At the DFT (PBEsol) level, the band of the Si-B stretch of BH2 bonded to two Si (one mode per cell) at the reacting site after the step BH3(g) → BH2* + H* (at neighbouring atoms of two dimers in one row (bare Si and bare Si)) on otherwise H-covered Si(001)-2×1 (2.4 nm² cell) (remark: the product may have lower forms) shows a harmonic frequency ω of 718 cm^-1.

At the DFT (r2SCAN) level, C substituting for O (C_O) in ferroelectric orthorhombic HfO2 (charge +3, at a 4-fold site of O, C1 symmetry, local vibrational mode: the 2nd highest of 2, an asymmetric O-C-O stretch) (remark: its lab check passed, but had no case like this) shows a harmonic frequency ω of 973 cm^-1, a harmonic frequency with ¹³C substituted for ¹²C at the defect C atom of 949 cm^-1 and a harmonic wavenumber after ¹⁶O → ¹⁸O isotopic substitution of one oxygen atom 1.40 Å from the defect's carbon of 961 cm^-1.

According to rev-vdW-DF2, the band of the Si-O stretch of OH bonded to Si (mixed with the bend of OH bonded to Si; motion of the slab's own bonds; the higher in wavenumber of 2 such; 2 modes per cell) at the reacting site after the step O-Ru(C5H5)* + H2O + H2O → O-Ru(OH)* + CpH + H2O (earlier: RuCp2 binds at O-H and loses Cp as CpH) on α-cristobalite SiO2(101) with 4.9 single silanols per nm² (1.6 nm² cell) (remark: such values missed their lab check in r2SCAN+rVV10; the product may have lower forms) has a harmonic vibrational frequency (intensity-weighted average) of 921 cm^-1.

According to DFT (PBEsol), C on Ge's site next to interstitial H in diamond-cubic Ge (space group Fd-3m) (at the measured lattice, charge 0, C3v symmetry, local vibrational mode: the 2nd highest of 4, a bend or wag of H across its bond to C, 2-fold degenerate) has a vibrational wavenumber in the harmonic approximation using a cell with 64 sites and a single k point of 879 cm^-1.

According to DFT (PBEsol), the band of the N-H stretch of hydrogen-bonded NH bonded to Mo and Si (one mode per cell) at the reacting site after the step N-H* + Mo(NtBu)2(NMe2)2 → N-Mo(NtBu)2(NMe2)* + HNMe2 on β-Si3N4(0001) with 6.0 NH2/nm² and 6.0 NH/nm² (1.5 nm² per periodic cell) (remark: such values missed their lab check in r2SCAN+rVV10; the product may have lower forms) has a harmonic frequency ω of 3142 cm^-1.

According to r²SCAN+rVV10, the band of the bend of OH bonded to Ga and In (the higher in wavenumber of 2 such; one mode per cell) at the reacting site after the step O-MoO2Cl* + H2O → O-MoO2(OH)* + HCl (earlier: MoO2Cl2 binds at O-H and loses Cl as HCl) on amorphous InGaZnO4 with 6.9 OH/nm² (1.2 nm² per periodic cell) (remark: such values missed their lab check in r2SCAN+rVV10; one small patch, and a learned potential made the glass; the product may have lower forms) has a harmonic frequency ω of 1067 cm^-1 and a harmonic wavenumber with deuterium substituted for hydrogen of 784 cm^-1.